DFT results

[SevenNet-l3i5 (machine-learned potential)] TiHfPb2O6 (Fm-3m, no. 225): formation enthalpy = -2.42 eV atom⁻¹